Calculated properties

1. Cu2InBTeSe3 (space group P1, no. 1): PET-MAD-S 1.6 (machine-learned potential) polycrystalline transverse sound velocity 2.253 km s⁻¹, θD from the mean sound velocity 268.2 K
2. Be2HgZnS4 (space group Cm, no. 8): DFT (PBEsol) polycrystalline transverse sound velocity 2.717 km s⁻¹, θD from the mean sound velocity 345.5 K
3. Mg2Zn2STe3 (space group Pm, no. 6): DFT (PBEsol) polycrystalline transverse sound velocity 1.967 km s⁻¹, θD from the mean sound velocity 216.5 K
4. Ba2Sr2Ti2Se5S3 (space group P1, no. 1): DFT (PBEsol) polycrystalline transverse sound velocity 1.778 km s⁻¹, θD from the mean sound velocity 195.0 K
5. Cu2ZnIn2Se2S3 (space group Cm, no. 8): SevenNet-0 (machine-learned potential) polycrystalline transverse sound velocity 1.917 km s⁻¹, θD from the mean sound velocity 226.1 K
6. Cd2Mg3ZnSe6 (space group P1, no. 1): DFT (PBEsol) polycrystalline transverse sound velocity 1.934 km s⁻¹, θD from the mean sound velocity 218.3 K
7. LaAlTa2O8 (space group P2/m, no. 10): DFT (PBEsol) polycrystalline transverse sound velocity 3.245 km s⁻¹, θD from the mean sound velocity 468.8 K
8. Y6Pd2Li3Ag (space group I4mm): MACE-MPA-0 (machine-learned potential) polycrystalline transverse sound velocity 2.146 km s⁻¹, θD from the mean sound velocity 247.2 K